DFT results

crystal  symmetry  functional  result  lab value
Li2GaGeO3N  No. 4  a calculation of effective masses (r²SCAN on HSE06's structure, without spin-orbit coupling)  m*_DOS,e 0.40 m_0; DOS effective mass md* for holes 6.88 m_0; ⟨mh*⟩ 5.26 m_0; minimum energy separation to the next conduction band for states near the CBM 2.78 eV; electron effective mass in the lightest direction 0.37 m_0; heaviest principal electron mass 0.48 m_0  -
PbBiHfO4Cl  No. 14  r²SCAN+rVV10  m*_DOS,e 0.33 m_0; DOS effective mass md* for holes 8.39 m_0; minimum energy separation to the next conduction band for states near the CBM 0.35 eV; electron effective mass in the lightest direction 0.30 m_0; heaviest principal electron mass 0.42 m_0; splitting between the spin-up and spin-down conduction band minima 0.00 eV  -
AlTeBr  Pbca  a calculation of effective masses (r²SCAN on HSE06+D3's structure, without spin-orbit coupling)  m*_DOS,e 2.47 m_0; DOS effective mass md* for holes 2.95 m_0; ⟨mh*⟩ 1.82 m_0; minimum energy separation to the next conduction band for states near the CBM 0.00 eV; electron effective mass in the lightest direction 0.50 m_0; heaviest principal electron mass 1.66 m_0  -
silver monobromide  No. 129  r²SCAN+rVV10  m*_DOS,e 0.23 m_0; DOS effective mass md* for holes 4.06 m_0; minimum energy separation to the next conduction band for states near the CBM 1.46 eV; electron effective mass in the lightest direction 0.22 m_0; heaviest principal electron mass 0.26 m_0; splitting between the spin-up and spin-down conduction band minima 0.00 eV  AgBr (phase not stated): electron mass = 0.288 m_e (4.2 K)
MgSeO4  Cmcm  a calculation of effective masses (r²SCAN on HSE06's structure, without spin-orbit coupling)  m*_DOS,e 0.52 m_0; DOS effective mass md* for holes 3.19 m_0; ⟨mh*⟩ 2.51 m_0; minimum energy separation to the next conduction band for states near the CBM 1.33 eV; electron effective mass in the lightest direction 0.40 m_0; heaviest principal electron mass 0.63 m_0  -
GaTeCl  Pbca  a calculation of effective masses (r²SCAN on HSE06+D3's structure, without spin-orbit coupling)  m*_DOS,e 1.56 m_0; DOS effective mass md* for holes 3.79 m_0; ⟨mh*⟩ 1.34 m_0; minimum energy separation to the next conduction band for states near the CBM 0.07 eV; electron effective mass in the lightest direction 0.57 m_0; heaviest principal electron mass 0.84 m_0  -
Na2SeO4  Cmcm  a calculation of effective masses (r²SCAN on HSE06's structure, without spin-orbit coupling)  m*_DOS,e 0.54 m_0; DOS effective mass md* for holes 4.06 m_0; ⟨mh*⟩ 4.06 m_0; minimum energy separation to the next conduction band for states near the CBM 1.66 eV; electron effective mass in the lightest direction 0.51 m_0; heaviest principal electron mass 0.58 m_0  -
Mg4HfN4  P2/m  r2SCAN meta-GGA  m*_DOS,e 0.56 m_0; DOS effective mass md* for holes 2.19 m_0; minimum energy separation to the next conduction band for states near the CBM 0.87 eV; electron effective mass in the lightest direction 0.42 m_0; heaviest principal electron mass 0.73 m_0; splitting between the spin-up and spin-down conduction band minima 0.00 eV  -
Sr2PbTiO6  No. 14  r2SCAN meta-GGA  m*_DOS,e 0.57 m_0; DOS effective mass md* for holes 8.76 m_0; minimum energy separation to the next conduction band for states near the CBM 0.00 eV; electron effective mass in the lightest direction 0.46 m_0; heaviest principal electron mass 0.53 m_0; splitting between the spin-up and spin-down conduction band minima 0.00 eV  -
SrY2H4O2  No. 139  r2SCAN meta-GGA  m*_DOS,e 2.26 m_0; DOS effective mass md* for holes 0.43 m_0; minimum energy separation to the next conduction band for states near the CBM 1.19 eV; electron effective mass in the lightest direction 0.67 m_0; splitting between the spin-up and spin-down conduction band minima 0.00 eV; interband spacing to the next-higher band at the electron band edge 1.19 eV  -
GaHf2(CN2)N3  No. 187  r2SCAN meta-GGA  m*_DOS,e 0.66 m_0; DOS effective mass md* for holes 1.45 m_0; minimum energy separation to the next conduction band for states near the CBM 0.15 eV; electron effective mass in the lightest direction 0.60 m_0; heaviest principal electron mass 0.66 m_0; splitting between the spin-up and spin-down conduction band minima 0.00 eV  -
Ca2OCl2  No. 14  r2SCAN meta-GGA  m*_DOS,e 0.45 m_0; DOS effective mass md* for holes 10.04 m_0; minimum energy separation to the next conduction band for states near the CBM 0.70 eV; electron effective mass in the lightest direction 0.42 m_0; heaviest principal electron mass 0.49 m_0; splitting between the spin-up and spin-down conduction band minima 0.00 eV  -
RbNaNb2Se4  No. 164  r²SCAN+rVV10, without spin-orbit coupling, at 300 K  m*_DOS,e 4.23 m_0; DOS effective mass md* for holes 0.63 m_0  -
alpha-magnesium dihydride  -  a calculation of effective masses (r²SCAN on HSE06's structure, without spin-orbit coupling)  m*_DOS,e 1.29 m_0; DOS effective mass md* for holes 8.74 m_0; ⟨mh*⟩ 1.38 m_0; minimum energy separation to the next conduction band for states near the CBM 0.15 eV; electron effective mass in the lightest direction 0.50 m_0; heaviest principal electron mass 0.51 m_0  -
Ac2Sn2O7  No. 227  r²SCAN, without spin-orbit coupling, at 300 K  m*_DOS,e 0.30 m_0; DOS effective mass md* for holes 4.94 m_0  -
Ca3Al2Ge3O12 garnet  -  r2SCAN meta-GGA  m*_DOS,e 0.39 m_0; DOS effective mass md* for holes 10.58 m_0; minimum energy separation to the next conduction band for states near the CBM 1.79 eV; electron effective mass in the lightest direction 0.39 m_0; heaviest principal electron mass 0.39 m_0; splitting between the spin-up and spin-down conduction band minima 0.00 eV  -
Zn5BeSe4Br4  No. 16  a calculation of effective masses (r²SCAN on HSE06's structure, without spin-orbit coupling)  m*_DOS,e 0.43 m_0; DOS effective mass md* for holes 1.86 m_0; ⟨mh*⟩ 1.02 m_0; minimum energy separation to the next conduction band for states near the CBM 0.84 eV; electron effective mass in the lightest direction 0.20 m_0; heaviest principal electron mass 18.19 m_0  -
Ca2OBr2  P21/m  r2SCAN meta-GGA  m*_DOS,e 0.43 m_0; DOS effective mass md* for holes 5.49 m_0; minimum energy separation to the next conduction band for states near the CBM 0.04 eV; electron effective mass in the lightest direction 0.40 m_0; heaviest principal electron mass 0.56 m_0; splitting between the spin-up and spin-down conduction band minima 0.00 eV  -
GeTa8TeO25  I-4  a calculation of effective masses (r²SCAN on HSE06's structure, without spin-orbit coupling)  m*_DOS,e 3.42 m_0; DOS effective mass md* for holes 4.66 m_0; ⟨mh*⟩ 4.53 m_0; minimum energy separation to the next conduction band for states near the CBM 0.93 eV; electron effective mass in the lightest direction 0.76 m_0; heaviest principal electron mass 32.97 m_0  -
MgZn4InGaO8  No. 160  r2SCAN meta-GGA  m*_DOS,e 0.25 m_0; DOS effective mass md* for holes 3.28 m_0; minimum energy separation to the next conduction band for states near the CBM 0.75 eV; electron effective mass in the lightest direction 0.25 m_0; heaviest principal electron mass 0.28 m_0; splitting between the spin-up and spin-down conduction band minima 0.00 eV  -
Be4HfN4  I4/m  r2SCAN meta-GGA  m*_DOS,e 1.99 m_0; DOS effective mass md* for holes 1.69 m_0; minimum energy separation to the next conduction band for states near the CBM 2.95 eV; electron effective mass in the lightest direction 0.30 m_0; heaviest principal electron mass 1.04 m_0; splitting between the spin-up and spin-down conduction band minima 0.00 eV  -
Sn4Ge4SeS7  No. 4  r2SCAN meta-GGA  m*_DOS,e 0.64 m_0; DOS effective mass md* for holes 0.91 m_0; minimum energy separation to the next conduction band for states near the CBM 0.01 eV; electron effective mass in the lightest direction 0.12 m_0; heaviest principal electron mass 0.99 m_0; interband spacing to the next-higher band at the electron band edge 0.36 eV  -
LiZn2GeO3N  No. 31  a calculation of effective masses (r²SCAN on HSE06's structure, without spin-orbit coupling)  m*_DOS,e 0.30 m_0; DOS effective mass md* for holes 2.50 m_0; ⟨mh*⟩ 2.12 m_0; minimum energy separation to the next conduction band for states near the CBM 3.47 eV; electron effective mass in the lightest direction 0.30 m_0; heaviest principal electron mass 0.31 m_0  -
Sb2SeS2  No. 62  r²SCAN+rVV10, without spin-orbit coupling, at 300 K  m*_DOS,e 1.65 m_0; DOS effective mass md* for holes 1.09 m_0  -
KHTe  No. 61  a calculation of effective masses (r²SCAN on HSE06+D3's structure, without spin-orbit coupling)  m*_DOS,e 1.27 m_0; DOS effective mass md* for holes 1.49 m_0; ⟨mh*⟩ 1.43 m_0; minimum energy separation to the next conduction band for states near the CBM 0.00 eV; electron effective mass in the lightest direction 0.58 m_0; heaviest principal electron mass 2.37 m_0  -
PbHf3O8  No. 71  a calculation of effective masses (r²SCAN on HSE06's structure, without spin-orbit coupling)  m*_DOS,e 0.46 m_0; DOS effective mass md* for holes 2.00 m_0; ⟨mh*⟩ 2.04 m_0; minimum energy separation to the next conduction band for states near the CBM 2.71 eV; electron effective mass in the lightest direction 0.35 m_0; heaviest principal electron mass 0.81 m_0  -
NaAgGaAlO4  No. 156  r²SCAN+rVV10  m*_DOS,e 0.58 m_0; DOS effective mass md* for holes 18.18 m_0; minimum energy separation to the next conduction band for states near the CBM 2.11 eV; electron effective mass in the lightest direction 0.49 m_0; heaviest principal electron mass 0.68 m_0; splitting between the spin-up and spin-down conduction band minima 0.00 eV  -
Ag2ZnSiO4  No. 20  r2SCAN meta-GGA  m*_DOS,e 0.39 m_0; DOS effective mass md* for holes 8.92 m_0; minimum energy separation to the next conduction band for states near the CBM 3.04 eV; electron effective mass in the lightest direction 0.30 m_0; heaviest principal electron mass 0.47 m_0; splitting between the spin-up and spin-down conduction band minima 0.00 eV  -
CdZnInOF5  No. 33  r²SCAN+rVV10  m*_DOS,e 0.38 m_0; DOS effective mass md* for holes 22.08 m_0; minimum energy separation to the next conduction band for states near the CBM 0.76 eV; electron effective mass in the lightest direction 0.38 m_0; heaviest principal electron mass 0.40 m_0; splitting between the spin-up and spin-down conduction band minima 0.00 eV  -
lithium metagallate  No. 122  a calculation of effective masses (r²SCAN on HSE06's structure, without spin-orbit coupling)  m*_DOS,e 0.41 m_0; DOS effective mass md* for holes 6.69 m_0; ⟨mh*⟩ 2.32 m_0; minimum energy separation to the next conduction band for states near the CBM 3.03 eV; electron effective mass in the lightest direction 0.39 m_0; heaviest principal electron mass 0.43 m_0  -
Ca2H2O  P-3m1  a calculation of effective masses (r²SCAN on HSE06's structure, without spin-orbit coupling)  m*_DOS,e 2.07 m_0; DOS effective mass md* for holes 0.65 m_0; ⟨mh*⟩ 0.65 m_0; minimum energy separation to the next conduction band for states near the CBM 2.75 eV; electron effective mass in the lightest direction 0.84 m_0; heaviest principal electron mass 0.87 m_0  -
Li5SbO5  No. 12  r2SCAN meta-GGA  m*_DOS,e 0.56 m_0; DOS effective mass md* for holes 3.65 m_0; minimum energy separation to the next conduction band for states near the CBM 2.08 eV; electron effective mass in the lightest direction 0.50 m_0; heaviest principal electron mass 0.72 m_0; splitting between the spin-up and spin-down conduction band minima 0.00 eV  -